Computed values

amorphous InGaZnO4 with a low mass density of 5.53 g cm⁻³, O atom (neighbours Ga at 1.84 Å (which has 5 O), Zn at 1.95 Å (4 O), Zn at 1.98 Å (4 O), Zn at 2.28 Å (4 O)), defect-free, quenched sample 5, rearranged to a lower form, 1 eV broadening, energy scale calibrated to ZnO's measured peak by r2SCAN with a full core hole (remark: such values missed their lab check; a learned potential made the glass) -> O K-edge absorption threshold (taken at a cross-section of 0.25 Mb) 532.51 eV, spectral centroid Ec of the oxygen K-edge absorption in the range 528 to 548 eV 538.49 eV, O K-edge NEXAFS peak position (1st of 2) 535.4 eV, photon energy of O K-edge absorption peak 2 of 2 538.2 eV